First-principles data

Crystal & System & Method & Remark & Result \\
\hline
hydroxylated α-cristobalite SiO$_{2}$(101) (single silanols, 4.9 OH/nm²) & reaction O-Ga(NMe2)2* + NH3 → O-Ga(NH2)(NMe2)* + HNMe2 (co-reactant's ligand exchange; following O-H* + Ga(NMe2)3 → O-Ga(NMe2)2* + HNMe2; the grafted Ga is bonded to one O and one OH of the surface), calculated in a cell of 1.63 square nanometers & HSE06-D3(BJ)//r2SCAN+rVV10 with a CCSD(T) cluster correction & r2SCAN+rVV10 missed its lab check on barriers; a barrierless path may exist; a higher saddle may lie on the way; the saddle covers only a later part of the step & activation energy E$_{a}$ measured from the adsorbed state 0.21 eV; transition-state energy relative to the separated reactants -0.65 eV \\
Si(110) covered by 1 ML F (one per top Si atom) & etch step Br(g) → Br (on its neighbour Si), with the surface's Si-Si parted (the first reaction of Br• near the Si-Si chain bond of (*Si)(*SiF)2SiF), simulation cell with a 1.25 nm² cross-section parallel to the surface & r2SCAN+rVV10 & this method missed its lab check on barriers; another bond may react more easily; no saddle was found; semilocal DFT tends to lower or remove radicals' barriers & transition-state energy relative to the initial state of the path 0.00 eV \\
Ge(001)-2x1:H & reaction GeH2(g) + H* → GeH3* (insertion in a surface bond) at a surface Sn atom next to Ge, cell cross-section 2.56 nm² parallel to the surface & r2SCAN+rVV10 & not checked against measurements; no saddle was found; the barrier from the intact adsorbed state is unknown & E$_{act}$, measured from the start of the reaction coordinate 0.00 eV \\
Si0.5Ge0.5(100)-(2×1), with one H on each dimer atom & etch step (*Ge)2(*SiH)Ge• + SF6(g) → (*Ge)2(*SiH)GeF + SF5(g) (the dangling bond taking F from SF6), 1.22 nm² cell & rev-vdW-DF2//r2SCAN+rVV10 & r2SCAN+rVV10 missed its lab check on barriers; one random arrangement of the alloy; semilocal DFT tends to lower or remove radicals' barriers & E$_{a}$ (from the adsorbed state) 0.09 eV; transition-state energy relative to the separated reactants -0.13 eV; reverse barrier from the adsorbed products 0.97 eV; effective barrier (largest energy rise from an earlier to a later state along the pathway, including desorption) 0.39 eV \\
otherwise H-covered Ge(110) & reaction CH3* + H* → CH4(g) (recombinative desorption) at two top atoms that face each other across a trough (Ge-CH3 and Ge-H), 1.36 nm² cell & r2SCAN+rVV10 & this method missed its lab check on barriers; a state with two lone dangling bonds may have a lower, spin-polarized form & E$_{act}$, measured from the start of the reaction coordinate 2.13 eV; reverse barrier from the adsorbed products 0.95 eV \\
β-Si3N4(0001) with 6.0 NH2 and 6.0 NH per nm² & etch step (*N)2(*NH)SiCl + HCl(g) + H2O(g) → (*N)(*NH)SiCl2 + *NH + H2O(g) (HCl breaking the Si-N back bond (to *N), with H2O as the proton's relay), 1.50 nm² cell & RPBE//r2SCAN+rVV10 & r2SCAN+rVV10 missed its lab check on barriers; a higher saddle may lie on the way; a proton is already shared or passed in the adsorbed state & E$_{a}$ (from the adsorbed state) 3.32 eV \\
bare W(110) & reaction Ni(CO)4 → Ni(CO)3* + CO* (dissociative adsorption), 1.13 nm² cell & r2SCAN+rVV10 & this method missed its lab check on barriers; a lower path may exist & E$_{a}$ from the adsorbed state 0.20 eV; transition-state energy relative to the separated reactants -5.00 eV; barrier for the reverse reaction 0.16 eV \\
AlN(10-10), with one NH2 on each top Al and one H on each top N & reaction N-AlMeCl* + NH2 → N-AlMe(NH2)* + Cl (ligand's substitution by a radical; following N-H* + AlMe2Cl → N-AlMeCl* + CH4; the grafted Al is bonded to one N and one NH2 of the surface), 0.93 nm² cell & r2SCAN+rVV10 & not checked against measurements & activation energy E$_{a}$ measured from the adsorbed state 0.62 eV; transition-state energy relative to the separated reactants 0.41 eV; reverse barrier from the adsorbed products 1.03 eV; effective barrier with desorption included (largest climb from any state to a later one along the reaction path) 1.46 eV \\
otherwise H-terminated diamond (111) surface & reaction B(CH3)3(g) → B(CH3)2* + CH3* (dissociative adsorption) at two neighbouring top atoms (bare C and bare C), cell cross-section 0.88 nm² parallel to the surface & rev-vdW-DF2//r2SCAN+rVV10 & r2SCAN+rVV10 missed its lab check on barriers; a spin crossing wasn't calculated & E$_{a}$ from the adsorbed state 0.41 eV; barrier for the reverse reaction 2.13 eV; overall activation energy, largest rise from any state to a later one 0.41 eV \\